DFT results

According to r2SCAN+rVV10, Cr2Hf2VReO16 (space group No. 2) has a G of 20 GPa and a Young's modulus E of 50 GPa.

At the r2SCAN+rVV10 level, GdSAt (space group No. 59) shows a G of 13 GPa and a Young's modulus E of 33 GPa.

At the DFT-r2SCAN level, Mo16N21 (space group No. 189) shows a G of 209 GPa and a Young's modulus E of 518 GPa.

According to DFT-r2SCAN, Ni3BeAlSi (space group No. 156) has a G of 72 GPa and a Young's modulus E of 192 GPa.

At the DFT-r2SCAN level, NdPtSn (space group No. 189) shows a G of 53 GPa and a Young's modulus E of 138 GPa.

At the DFT-r2SCAN level, CoB (space group No. 62) shows a G of 164 GPa and a Young's modulus E of 422 GPa.

According to DFT-r2SCAN, RhSnCl5 (space group No. 19) has a G of 4 GPa and a Young's modulus E of 9 GPa.

At the DFT-r2SCAN level, K2Zn2ThSe3S2 (space group Cmcm) shows a G of 11 GPa and a Young's modulus E of 29 GPa.